the aqueous cleavage of the Si-O bond of SiF3-OSiH3 (a cluster model of SiO2) by HF, 1 further explicit water, etchant at 1 mol/L, associative path by ωB97M-V/SMD//B3LYP-D4 (remark: this method missed its lab check; a structure keeps a stray imaginary mode) => electronic energy of the adduct intermediate IM2 with respect to the separated reactants -29.9 kJ mol⁻¹
H3PO4-aided aqueous reaction of water with the SiO2 model cluster Si(OH)3-OSi(OH)F2 that breaks the Si–O bond, 3 further explicit waters, etchant at 1 mol/L, associative path by ωB97M-V/SMD//B3LYP-D4 (remark: this method missed its lab check) => electronic energy of the adduct intermediate IM2 with respect to the separated reactants -6.1 kJ mol⁻¹